DFT results

Crystal & System & Method & r(Sc-S) [angstrom] \\
\hline
gaseous ScS⁺ & singlet, cation of: scandium monosulfide & ωB97X-D3(BJ) & 2.054 \\